[r2SCAN + SOC] C8H8O3S (P21/c): energy separation of the spin-split valence bands = 0.00 meV, VB spin-splitting coefficient α = 0.00 eV Å, spin splitting ΔCB = 0.00 meV, spin-splitting coefficient αCB = 0.00 eV Å
[HSE06] Mg(NH₃)₂Br₂ (Pnma): calculated direct gap Eg^dir = 5.60 eV, calculated Eg^SOC = 5.53 eV
[r2SCAN] Sc3Nb (I4/mmm): mean net atomic charge of Sc from Bader analysis = 1.05 e, mean net atomic charge of Nb from Bader analysis = -3.14 e
[r2SCAN] La₃Ni₂Si₂N₃ (I4/mmm): mean net atomic charge of La from Bader analysis = 1.76 e, mean net atomic charge of Ni from Bader analysis = -0.55 e, mean net atomic charge of Si from Bader analysis = 0.88 e, mean net atomic charge of N from Bader analysis = -1.99 e